RPBE//rev-vdW-DF2 run on the reaction Ni(CH2CHCH2)2* → Ni(CH2CHCH2)(CH2CHCH)* + H* on Al/Ni-terminated NiAl(110) precovered with 6.4 CH3 per nm², 0.94 nm² cell (remark: the barrier may be far too high, as the path may not begin at the reactant's lowest pose; it binds differently on the clean surface) finished: ΔE_TS relative to the clean surface (gas-phase reference for both) = 1.47 eV
HSE06 ΔSCF on r2SCAN geometries run on amorphous Ga2O3, O atom (neighbours Ga at 1.85 Å (which has 5 O), Ga at 1.89 Å (5 O), Ga at 1.97 Å (4 O); 2.64 Å from the defect) at interstitial H (charge -1; as H on metal; nearest metals Ga at 1.6 Å, Ga at 2.5 Å, Ga at 3.0 Å, Ga at 3.2 Å and Ga at 3.3 Å) (remark: not checked against measurements; a learned potential made the glass; usually not the lowest form at this charge; includes a lasting rearrangement of the glass; without the cell's charged background, about 0.2 eV higher per unit of positive charge) finished: ΔE_B(O 1s) with respect to the pristine-film O average = -0.59 eV
HSE06 on r2SCAN geometries run on amorphous In-Ga oxide (In:Ga = 1:5), O atom (bonded to 3 Ga; 3.83 Å from the defect) at interstitial H (charge -1; as a hydroxyl; nearest metals Ga at 2.6 Å, In at 2.7 Å, Ga at 2.8 Å, Ga at 3.1 Å and Ga at 3.2 Å) (remark: such values missed their lab check; a learned potential made the glass; metals trap two of the electrons, and in HSE06 such forms are almost never as stable as charge +1; includes a lasting rearrangement of the glass) finished: ¹⁷O quadrupolar coupling constant C_Q = 5.69 MHz
DFT (r2SCAN) run on amorphous Ga-Zn oxide (Ga:Zn = 1:1), Zn atom (bonded to 4 O; 3.92 Å from the defect) at an O vacancy with one H 2.4 Å away (charge -1; as H on metal; the missing O was bonded to 1 Ga and 2 Zn; the metals nearest to the vacant site are Ga at 1.4 Å, Zn at 1.6 Å, Zn at 1.7 Å, Ga at 3.3 Å and Ga at 3.4 Å) (remark: such values missed their lab check; a learned potential made the glass; metals trap two of the electrons) finished: ⁶⁷Zn NMR quadrupolar coupling parameter C_Q = -8.0 MHz, EFG asymmetry parameter η = 0.77
r2SCAN+rVV10 run on substrate-free Hf0.5Zr0.5O2 film with a thickness of 8 cation layers, cut parallel to the (101) plane of the polar Pca21 crystal, polar c axis, alternating Hf and Zr planes, 1 O adsorbed as peroxide on each surface per 37 Å² cell (remark: not checked against measurements; it may have no barrier to the lower form; only metastable) finished: mean metal–ligand bond distance ⟨d⟩ in metal layer 7 numbered from the positive polar face = 2.107 Å, mean metal–ligand bond distance ⟨d⟩ in metal layer 8 numbered from the positive polar face = 2.104 Å
RPBE//rev-vdW-DF2 run on reaction ZrCl4(g) + 4 SiH2I2(g) → ZrSi2(s) + 2 SiCl2(g) + 4 H2(g) + 8 I(g) (remark: this method missed its lab check, putting depositions too far uphill) finished: reaction energy without zero-point or thermal corrections = 16.62 eV, ΔG_rxn (200 °C, each gas at 1 bar) = 11.98 eV, ΔG_rxn (300 °C, each gas at 1 bar) = 11.04 eV, ΔG_rxn (400 °C, each gas at 1 bar) = 10.10 eV
DFT (r2SCAN) run on monoclinic ZrO2, Cl–Si complex (Cl_O–Si_Zr), charge -1, at a 3-fold site of O, C1 symmetry, local vibrational mode: the only one, mainly a stretch of O-Si (remark: may lie within the host's longitudinal optical band) finished: fraction of the mode's kinetic energy on one O atom 1.68 Å from the defect Si atom = 0.54, KE(defect Si)/KE(mode) = 0.20, kinetic energy fraction of the mode localized on an O atom near the defect = 0.08
DFT (r2SCAN) run on amorphous Ga-Zn oxide (Ga:Zn = 5:1), Ga atom (bonded to 4 O; 3.74 Å from the defect) at interstitial H (charge +1; as a hydroxyl; nearest metals Ga at 2.4 Å, Ga at 2.5 Å, Ga at 2.9 Å, Ga at 3.1 Å and Zn at 3.3 Å) (remark: such values missed their lab check; a learned potential made the glass; the sign means little, as η is near 1) finished: ⁷¹Ga NMR quadrupolar coupling parameter C_Q = -7.6 MHz, EFG asymmetry parameter η = 0.90
DFT (r2SCAN) run on AlN (hexagonal, P63mc) with 2.78% Si occupancy on the Al site (1.3×10²¹ cm⁻³), supercell with periodic neutral dopants, lattice constants from r2SCAN for the undoped host, m site, no spin-orbit (remark: not checked against measurements; another form is close in energy, and other methods may prefer it; the conduction band edge is ill-defined) finished: energy shift upon doping of the lowest majority-spin level of the split conduction band minimum = -0.853 eV, spectral weight of the lowest level arising from conduction-band-edge splitting in the majority-spin channel = 23 %, doping-induced shift of the second-lowest sublevel of the split conduction band edge (majority spin) = 0.053 eV, w_2 of the split conduction band minimum (majority spin) = 73 %
DFT (r2SCAN) run on rhenium diffusion along the coincidence-site-lattice interface between iridium (111) and titanium-terminated TiN(111), 16:13 supercell match, relative rotation 13.9°, with the strain (0.8% and 0.8%) applied to TiN (remark: this method missed its lab check; an idealized interface; metastable, as the host can rebuild around the defect; not relaxed in its magnetic state) finished: E(Re_Ir + V_Ir pair) − E(most stable Re state there) = 1.24 eV
r2SCAN molecular dynamics run on BN, recoiling N atom, hexagonal BN structure, bonded to 3 B, 192-atom cell at 0 K, at r2SCAN+rVV10's lattice, kicked along [0.16 -1 0.84 0.47], 60° from pointing at a bonded neighbour, on a line that passes 1.0 Å from the N atom 4.2 Å ahead, one trajectory after a recoil of 24.8 eV finished: potential energy relative to the perfect crystal at 27.23 fs = 19.38 eV, potential energy relative to the perfect crystal at 39.53 fs = 16.83 eV, potential energy relative to the perfect crystal at 60.14 fs = 18.92 eV, potential energy relative to the perfect crystal at 86.36 fs = 17.72 eV, potential energy relative to the perfect crystal at 132.57 fs = 16.51 eV
r2SCAN+rVV10 run on a shorted capacitor of polar (Pca21) Hf0.5Zr0.5O2 (001) between Zr(0001) electrodes, 8 cation planes thick, ordered alloy, hcp Zr strained to fit the film, abrupt single-domain model, polarization counted from cubic fluorite, polarized from bottom to top, with one O moved from the film's outermost layer into the electrode at the bottom interface, one per 79 Å², neutral cell, planes counted from the interface that the polarization points away from (remark: not checked against measurements; the electrode is strained by up to 6.6%; an electrode reconstructed) finished: local band energy relative to E_F in cation plane 7, with the defect minus without = 0.01 eV, local band energy relative to E_F in cation plane 8, with the defect minus without = 0.00 eV
r2SCAN+rVV10 run on interstitial H at the coincidence interface of tetragonal MoSi2(110) with two sheets of graphene, one solute atom per 0.71 nm², matched at 4:13 surface cells, rotated by 13.9°, graphene strained by 2.1% and 1.8% (remark: not checked against measurements; an idealized interface, with no sites tried inside the graphene) finished: free-surface segregation energy from an interstitial site in bulk MoSi2 (negative if bound) (solute on the graphene fracture surface) = 0.12 eV
HSE06 ΔSCF run on HfO2/SiO2 on Si(110), O atom (bonded to 3 Hf at 2.01 to 2.07 Å; 2.4 Å from the defect's centre; 1.2 Å into the amorphous HfO2 from the SiO2/HfO2 interface nearest the channel's lower face) at interstitial H (charge -1; 0.3 Å into the amorphous HfO2 from the SiO2/HfO2 interface nearest the channel's lower face) in a stack (remark: atoms' shifts narrowly missed their lab check; one small model of the interface; includes this model's interface dipole) finished: O 1s core-level shift relative to the mean binding energy inside the defect-free amorphous SiO2 on the channel's upper face = -1.95 eV
HSE06-D3(BJ) on r2SCAN+rVV10 geometries run on bilayer of GaSe-type Ga2SeTe (Se-Ga-Ga-Te from the bottom) on SnSe2 midway between AbC AccA and AbC BaaB stacking, atomic planes listed from the bottom, A/B/C for anions, layers strained to share one in-plane unit cell (remark: not checked against measurements; sensitive to the layer spacing, which this method didn't relax) finished: energy relative to AbC AccA stacking = 25.57 meV per unit cell
DFT (r2SCAN) run on intermetallic PtAl2 (Fm-3m), fluorite structure, [111] tension at a constant hydrostatic pressure of 8 GPa, other stress components relaxed, stress and strain relative to the hydrostatic state (remark: past the first instability in r2SCAN) finished: true tensile stress at 22.5% strain = 19.8 GPa, true tensile stress at 25% strain = 21.6 GPa, true tensile stress at 27.5% strain = 23.0 GPa, true tensile stress at 30% strain = 24.0 GPa, true tensile stress at 32.5% strain = 24.7 GPa, true tensile stress at 35% strain = 24.6 GPa
HISS run on 4H-SiC, defect pair of Si-site As and Si-site vanadium, Si(h) and Si(k) sites, total magnetization 1 μ_B (q = +1) and 2 μ_B (q = 0) (remark: such barriers missed their lab check, and real ones can be far lower) finished: classical electron capture barrier at charge +1 from the configuration coordinate diagram = 1.90 eV, Marcus activation energy for electron capture by the defect in charge state +1 = 1.71 eV, Marcus barrier for valence-band hole capture by the 0 charge state = 0.73 eV
HISS run on near-interface N vacancy in HfO2/GaN(0001), depth 3.5 Å in GaN, interface 2 = N-polar (000-1) GaN meeting HfO2, 4 Ga nearest neighbours (remark: one site in one model; shallow levels aren't counted) finished: stable charge state at the VBM of GaN = 3 e, q(E_F = E_CBM), GaN = -1 e
DLPNO-CCSD(T)/CBS//B3LYP-D4 plus ωB97M-V/SMD solvation run on water attack on cluster-modeled SiGe (GeH2(SiH3)-OH) with Ge-O bond rupture in aqueous solution, neat H₂O, associative path, 3 added explicit H₂O (remark: this method missed its lab check; in ωB97M-V/SMD it lies below a neighboring minimum, so is no barrier from that side) finished: relative Gibbs free energy of TS1 (Ge-O bond forming and 2 H transfers, 25 °C, separated reactants set to zero) = 117.8 kJ mol⁻¹, Gibbs free energy of TS2 (Ge–O bond cleavage with 2 H transfers) relative to the separated reactants at 25 °C = 117.3 kJ mol⁻¹
r2SCAN+rVV10 run on Mg-doped polar orthorhombic HfO2 (Pca2₁) with Mg on 6.25% of cation sites and charge-compensating vacancies on 3.12% of O sites, (111) film, -2% biaxial strain, Hf30Mg2O62 SQS cell, homogeneous polarization switching via the tetragonal phase (remark: this method missed its lab check; the tetragonal structure is distorted; real films switch at far lower fields) finished: ideal coercive field from the steepest point of the switching energy profile, forward = 12.5 MV/cm, intrinsic switching field from the maximum slope of the energy path, backward = 7.9 MV/cm
DFT (PBEsol) run on wurtzite BeO (P6_3mc), Ca interstitial, lowest-energy structure on the migration pathway (remark: depends on the cell's size; not checked against measurements) finished: lowest of the three principal elastic dipole components, charge +2, Fermi level pinned to the VBM (positive = lattice dilation) = 26.5 eV, P_2 (principal elastic dipole components ordered P_1 ≤ P_2 ≤ P_3, positive = expansive), q = +2, E_F = E_VBM = 28.5 eV, largest elastic dipole eigenvalue at charge +2, Fermi energy at the valence-band maximum (positive if the lattice expands) = 39.7 eV
hybrid DFT (HSE06) run on monoclinic HfO2 (P21/c), B on Hf's site, charge +3, B relaxed off the site, like an interstitial beside a vacancy finished: boron–oxygen separation for the 7th closest O in the combined coordination environment of B and its unrelaxed site = 3.28 Å, B–O stretching force constant for the 7th nearest O among the neighbors of B and of its initial site = -0.7 eV/Å²
r2SCAN+rVV10//rev-vdW-DF2 run on the reaction Cu(hfac)(vtms)* → Cu(vtms)* + hfac* on Al/Cu-terminated θ-CuAl2(101), hfac: hexafluoroacetylacetonate, vtms: vinyltrimethylsilane, SiC5H12 (remark: the same calculation in rev-vdW-DF2 missed its lab check) finished: reaction barrier measured from the adsorbed reactant = 0.13 eV, apparent activation energy relative to the gas-phase reactant = -2.34 eV
harmonic transition-state theory on rev-vdW-DF2 run on CoSi2(111) surface reaction CoCl2* → CoCl* + Cl* (Si-terminated slab, 16.1 at./nm² of preadsorbed Si), 1.12 nm² of surface per periodic cell (remark: this method missed its lab check on clean surfaces' barriers; it may split as it lands) finished: log10(k_1/s⁻¹), forward step, T = 200 °C = 4.6, log10(k_1/s⁻¹), forward step, T = 300 °C = 6.0, log10(k_1/s⁻¹), forward step, T = 400 °C = 7.0